First-principles data

O vacancy–N complex near the amorphous Al₂O₃/bixbyite In₂O₃(001) interface, 4.7 Å past interface 1 into the bixbyite In₂O₃ | HSE (remark: one site in one model; a metastable level; this method missed its lab check) | transition level above valence band of bixbyite In2O3 (+3/+2): 1.36 eV